First-principles data

| Compound | Symmetry | Functional | Result |
|---|---|---|---|
| CsGaB2O5 | C2, no. 5 | r²SCAN+rVV10 | calculated density 3.58 g/cm^3; ΔE vs. competing phases 46 meV atom⁻¹; crystal binding energy relative to isolated atoms 5.83 eV atom⁻¹ |
| CaNi(CN)2 | P3m1 | r²SCAN+rVV10 | calculated density 3.21 g/cm^3; crystal binding energy relative to isolated atoms 5.60 eV atom⁻¹; density of states at the Fermi level 0.065 per eV per atom |